Calculated properties

L12 LaPd₃ by HSE06 → E_f -0.97 eV atom⁻¹
calcite-type FeCO₃ by PBEsol → E_f -1.21 eV atom⁻¹; vs lab value: formation enthalpy -178.7 kcal/mol (siderite, 298 K)
Ca₂CuO₃ (Immm) by optB86b-vdW → E_f -2.38 eV atom⁻¹
brownmillerite-type Sr₂Co₂O₅ (Ima2) by vdW-DF-cx → E_f -1.93 eV atom⁻¹